Q: What does r2SCAN give for V_O× in double perovskite strontium copper tellurate (8h position, fractional coordinates 0.2, 0.3, 0, under oxygen-rich conditions)?
A: The energy of formation with atoms fixed at their unrelaxed positions is 3.47 eV and the change in net magnetisation is 0.0 μB.

Task: estimate the r2SCAN result for a neutral Rh vacancy in La3Rh4Ge4 (Immm) (site 4j at 0.5 0 0.1, Rh-rich).
Answer: energy of formation with atoms fixed at their unrelaxed positions 1.46 eV and change in net magnetisation 0.0 μB

Task: estimate the r2SCAN result for V_Gd× in gadolinium molybdate (C2/c) (at the Gd-rich extreme).
Answer: energy of formation with atoms fixed at their unrelaxed positions 17.09 eV and change in net magnetisation -8 μB

Task: estimate the r2SCAN result for V_Tb× in TbHg (Pm-3m) (at the Tb-rich extreme).
Answer: energy of formation with atoms fixed at their unrelaxed positions 1.87 eV

Task: estimate the r2SCAN result for V_B× in cobalt monoboride (Pnma) (at the B-rich extreme).
Answer: energy of formation with atoms fixed at their unrelaxed positions 1.80 eV and change in net magnetisation 0.1 μB

Task: estimate the r2SCAN result for V_O× in Ba3Sc(CO3)F7 (Cmcm) (8g site at (0.1, 0.59, 0.25), under O-rich conditions).
Answer: energy of formation with atoms fixed at their unrelaxed positions 5.06 eV and change in net magnetisation 0.0 μB

Task: estimate the r2SCAN result for V_C× in HoFeC2 (Amm2) (at the C-rich extreme).
Answer: energy of formation with atoms fixed at their unrelaxed positions 1.57 eV and change in the non-4f part of the net moment 0.7 μB

Q: What does r2SCAN+rVV10 give for a neutral S vacancy in Ba5In4Te4S7 (Imm2) (site 2b at 0 0.5 0.18, S-rich)?
A: The energy of formation with atoms fixed at their unrelaxed positions is 3.20 eV and the change in net magnetisation is 0.0 μB.

Q: What does r2SCAN give for a neutral Ga vacancy in Ni2Ga (P63/mmc) (Ga-rich) (remark: Another defect let the crystal relax to a form that is 6 meV per atom lower, so the crystal may be unstable, though in a metal so small a gain may come from the sampling of k-points)?
A: The energy of formation with atoms fixed at their unrelaxed positions is 3.18 eV and the change in net magnetisation is 0.0 μB.

Task: estimate the r2SCAN result for V_Ni× in MgNi4Cu (F-43m) (at the Ni-rich extreme).
Answer: energy of formation with atoms fixed at their unrelaxed positions 1.05 eV and change in net magnetisation 0.0 μB

Q: What does r2SCAN give for V_B× in YRh3B2 (P6/mmm) (at the B-rich extreme)?
A: The energy of formation with atoms fixed at their unrelaxed positions is 1.14 eV and the change in net magnetisation is 0.0 μB.

Task: estimate the r2SCAN result for a neutral Rh vacancy in CsCl-type RhIn (Pm-3m) (Rh-rich).
Answer: energy of formation with atoms fixed at their unrelaxed positions 0.84 eV and change in net magnetisation 0.0 μB

Q: What does r2SCAN+rVV10 give for V_Ag× in AgInSeS (Cc) (at the Ag-rich extreme)?
A: The energy of formation with atoms fixed at their unrelaxed positions is 1.14 eV.

Task: estimate the r2SCAN+rVV10 result for V_Te× in Mg5Te4S (I-4m2) (tellurium-rich environment, lattice site 4f at (x, y, z) = (0, 0.5, 0.05)).
Answer: energy of formation with atoms fixed at their unrelaxed positions 4.46 eV and change in net magnetisation 0.0 μB

Task: estimate the r2SCAN result for V_Pd× in YPdGe (Imm2) (palladium-rich environment, lattice site 4d at (x, y, z) = (0, 0.23, 0.72)).
Answer: energy of formation with atoms fixed at their unrelaxed positions 2.12 eV and change in net magnetisation 0.0 μB

Q: What does r2SCAN give for V_Nb× in Ta4NbC4 (I4/m) (at the Nb-rich extreme)?
A: The energy of formation with atoms fixed at their unrelaxed positions is 3.40 eV and the change in net magnetisation is 0.0 μB.

Q: What does r2SCAN give for a neutral Zn vacancy in Rh8Zn5B4 (Cmmm) (site 4h at 0.15 0 0.5, Zn-rich)?
A: The energy of formation with atoms fixed at their unrelaxed positions is 1.71 eV and the change in net magnetisation is 0.0 μB.

Q: What does r2SCAN give for V_Y× in BaYCuS3 (Cmcm) (at the Y-rich extreme)?
A: The energy of formation with atoms fixed at their unrelaxed positions is 9.04 eV.

Task: estimate the r2SCAN result for V_P× in magnesium metaphosphate (C2/c) (Wyckoff site 8f, x = 0.2, y = 0.01, z = 0.7, P-rich chemical potential).
Answer: energy of formation with atoms fixed at their unrelaxed positions 15.98 eV and change in net magnetisation 1 μB

Task: estimate the r2SCAN+rVV10 result for V_Te× in GeAsTe3 (P-31m) (at the Te-rich extreme).
Answer: energy of formation with atoms fixed at their unrelaxed positions 1.81 eV and change in net magnetisation 0.0 μB

Q: What does r2SCAN give for V_C× in Ti6GaC4 (Cmcm) (Wyckoff site 8f, x = 0, y = 0.36, z = 0.04, C-rich chemical potential)?
A: The energy of formation with atoms fixed at their unrelaxed positions is 2.52 eV and the change in net magnetisation is 0.0 μB.

Task: estimate the r2SCAN result for V_Pd× in Sr2PdO3 (Immm) (at the Pd-rich extreme).
Answer: energy of formation with atoms fixed at their unrelaxed positions 3.15 eV

Task: estimate the r2SCAN result for V_Ti× in Ti4C3N (Pm-3m) (3c site (0, 0.5, 0.5), under Ti-rich conditions).
Answer: energy of formation with atoms fixed at their unrelaxed positions 7.73 eV and change in net magnetisation 0.0 μB

Task: estimate the r2SCAN+rVV10 result for V_Se× in HgCd3Se4 (P-43m) (at the Se-rich extreme).
Answer: energy of formation with atoms fixed at their unrelaxed positions 2.86 eV and change in net magnetisation 0.0 μB

Q: What does r2SCAN give for V_Zn× in Zn8TeSe7 (F-43m) (in the zinc-rich limit, 16e position at fractional coordinates 0.13, 0.13, 0.13)?
A: The energy of formation with atoms fixed at their unrelaxed positions is 3.45 eV.

Q: What does r2SCAN give for V_O× in Cu2Sc2O5 (Pna2_1) (4a position, fractional coordinates 0.12, 0.21, 0.55, oxygen-rich environment)?
A: The energy of formation with atoms fixed at their unrelaxed positions is 3.65 eV and the change in net magnetisation is 2 μB.

Q: What does r2SCAN+rVV10 give for a neutral Te vacancy in AgHg2InTe4 (I-42m) (Te-rich)?
A: The energy of formation with atoms fixed at their unrelaxed positions is 2.47 eV and the change in net magnetisation is 0.0 μB.

Task: estimate the r2SCAN result for a neutral Al vacancy in MnAl6 (Cmcm) (site 8f at 0 0.36 0.1, Al-rich).
Answer: energy of formation with atoms fixed at their unrelaxed positions 1.16 eV and change in net magnetisation 0.4 μB

Task: estimate the r2SCAN result for a neutral Ti vacancy in YTiSi (P4/nmm) (Ti-rich).
Answer: energy of formation with atoms fixed at their unrelaxed positions 2.85 eV and change in net magnetisation 1 μB

Q: What does r2SCAN give for V_O× in Ba3Ti2O7 (Fmm2) (4a position, fractional coordinates 0, 0, 0.51, oxygen-rich environment)?
A: The energy of formation with atoms fixed at their unrelaxed positions is 6.50 eV and the change in net magnetisation is 0.0 μB.

Task: estimate the r2SCAN result for a neutral Ba vacancy in Ba2LuTaO6 (Fm-3m) (Ba-rich).
Answer: energy of formation with atoms fixed at their unrelaxed positions 10.39 eV and change in net magnetisation 0.0 μB

Task: estimate the r2SCAN result for V_Pd× in hexagonal Pd2Ge (P-62m) (palladium-rich environment, lattice site 3f at (x, y, z) = (0.39, 0, 0)).
Answer: energy of formation with atoms fixed at their unrelaxed positions 1.28 eV and change in net magnetisation 0.0 μB